Simulation summary

With DFT-r2SCAN, we obtain for a (100) slab of AcHO₂ (space group P2₁/m, #11) (13.0-Å-thick slab) a surface energy σ of 0.55 J m⁻².
Calculations on Sn replacing Al (next to 3 Mg and 6 Y) in MgYAl (space group P31m, #157) (1-in-9 replacement) with DFT-r2SCAN yield an a-axis lattice constant of 7.384 angstrom, a c lattice constant of 4.552 angstrom, an avg. dopant–NN distance (9 neighbors) of 3.105 angstrom and a volumetric strain based on volume per atom of 0.649 %.
With r²SCAN+rVV10, we obtain for a neutral Te vacancy (next to 6 Bi) in Ge₂Bi₂S₂Te₃ (space group R3m, #160) (36 atoms per supercell) a calculated energy gap between occupied and unoccupied states of 0.000 eV.
With optPBE-vdW, we obtain for YCuSi (space group P4/nmm, #129) a density of states N(E) averaged over approximately E_F ± 0.4 eV of 0.386 states/eV per atom.